Formula, Symmetry, System, Functional, Result
Pr5Tl3, I4/mcm, "(110) surface, ending in half a plane of Pr over Pr2Tl2", r2SCAN, work function φ 3.13 eV
trirutile Li2TiF6(110) surface, -, "F-terminated, with 2 F beneath, from the bulk band edges", HSE06, EA 4.65 eV